GGA-PBEsol run on fluorite-type platinum dialuminide, W_Pt defect, 1/8 substitution finished: density of states within about 0.4 eV of the Fermi energy = 0.471 states/eV per atom
HSE run on Y2HfZrN4 in P2/m, neutral Hf-on-Y antisite (site 2 of 2), 32-atom cell finished: density of states within about 0.4 eV of the Fermi energy = 0.211 states/eV per atom
HSE run on Hf3MnN in Cmcm, neutral Mn vacancy, 30-atom cell finished: density of states within about 0.4 eV of the Fermi energy = 0.506 states/eV per atom
GGA-PBEsol run on Zr2PdAl3 in P6_3/mmc, Li_Pd defect, 1/6 substitution finished: density of states within about 0.4 eV of the Fermi energy = 0.828 states/eV per atom
r²SCAN run on La4Rh in I4_1/amd finished: density of states within about 0.4 eV of the Fermi energy = 1.162 states/eV per atom
LDA run on ZrMo3S6Te2 in P3m1, Mo_Te^0 defect (site 1 of 2), 36-atom supercell finished: density of states within about 0.4 eV of the Fermi energy = 0.386 states/eV per atom
r2SCAN+D3(BJ)-ATM run on Sr2Pd4CuSn3 in P-4m2, Pt_Pd defect (site 1 of 3), 1/16 substitution finished: density of states within about 0.4 eV of the Fermi energy = 0.486 states/eV per atom
r²SCAN run on Zr2RuGe2 in P4/mbm, Va_Zr^0 defect, 30-atom supercell finished: density of states within about 0.4 eV of the Fermi energy = 0.486 states/eV per atom
BEEF-vdW run on Cu2NiPd4 in C2/m finished: density of states within about 0.4 eV of the Fermi energy = 1.100 states/eV per atom, spin polarization near the Fermi level = -31.37 %, maximum site-projected spin moment = 0.755 μ_B
AM05 run on Co2AlSi2 in P-3m1, As substituting for Co, 1 in 12 finished: density of states within about 0.4 eV of the Fermi energy = 0.293 states/eV per atom
HISS run on NiAl8 in I4/mmm, neutral Al vacancy (next to 11 Al and 1 Ni), 27-atom cell finished: density of states within about 0.4 eV of the Fermi energy = 0.362 states/eV per atom
r2SCAN+SOC run on ScAl2 in P6_3/mmc, Y_Sc defect, 1/12 substitution finished: density of states within about 0.4 eV of the Fermi energy = 0.544 states/eV per atom
GGA-PBEsol run on Ti3ZnN in Cmcm, Cu_Zn defect, Cu doping level: 25% finished: density of states within about 0.4 eV of the Fermi energy = 0.725 states/eV per atom
r²SCAN run on La3Pd2Au3 in Cmcm finished: density of states within about 0.4 eV of the Fermi energy = 0.527 states/eV per atom
r2SCAN+rVV10 run on Mg2LaZn4 in I4/mmm, La_i^0 defect, 28-atom supercell finished: density of states within about 0.4 eV of the Fermi energy = 0.436 states/eV per atom
r2SCAN+SOC run on Ag3Zn3Al in P6_3/m, Al_Zn^0 defect, 28-atom supercell finished: density of states within about 0.4 eV of the Fermi energy = 0.237 states/eV per atom
HISS+SOC run on IrSn2 in Fm-3m finished: density of states within about 0.4 eV of the Fermi energy = 0.312 states/eV per atom
N12 run on molybdenum mononitride (MoN) in P6_3/mmc, Ta_Mo defect (site 2 of 2), 1/16 substitution finished: density of states within about 0.4 eV of the Fermi energy = 0.407 states/eV per atom
LDA run on HfCrAl6 in P4/mmm finished: density of states within about 0.4 eV of the Fermi energy = 0.471 states/eV per atom, spin polarization near the Fermi level = 10.07 %, maximum site-projected spin moment = 1.738 μ_B
GGA-PBEsol run on ZrMo2VS8 in Imm2, Sc_Mo defect, 1/4 substitution finished: density of states within about 0.4 eV of the Fermi energy = 0.631 states/eV per atom, total magnetic moment per cell = 0.005 μ_B, maximum site-projected spin moment = 0.047 μ_B
HSE run on Rh6B2Sn3Bi2 in P-62m, Fe_Rh defect, 1/12 substitution finished: density of states within about 0.4 eV of the Fermi energy = 0.306 states/eV per atom
r²SCAN run on C15 NbCr2 in Fd-3m, Ru substituting for Cr, 1 in 16 finished: density of states within about 0.4 eV of the Fermi energy = 1.098 states/eV per atom
vdW-DF-C09 run on Hf3Si2 in P4/mbm finished: density of states within about 0.4 eV of the Fermi energy = 0.676 states/eV per atom
r2SCAN+SOC run on Hf3Rh2Al3 in P-62m finished: density of states within about 0.4 eV of the Fermi energy = 0.455 states/eV per atom